DFT results

HSE06 gives Be on Al's site next to C on N's site in wurtzite AlN (P63mc) (charge -1, spin 1/2, about C3v symmetry, nucleus: Al with 4 N at 1.89 to 1.93 Å, 2.94 Å from the atom with the most spin) (remark: the isotropic part lacks core polarization) an aluminum-27 A-tensor principal value closest to zero of -0.54 MHz, a ²⁷Al principal hyperfine constant A<sub>ii</sub> (middle in magnitude) of -1.91 MHz and an aluminum-27 A-tensor principal value with the largest magnitude of -1.91 MHz.